Calculated properties

We ran r2SCAN on Sn2InAg9 (space group P-6m2, #187) (-1.5% biaxial strain in the (0001) plane) and found that its atomic volume is 18.9 A^3/atom.
When Hf4N (space group Cmce, #64) (at 2.5 GPa) is calculated with r2SCAN, the atomic volume is 18.1 A^3/atom.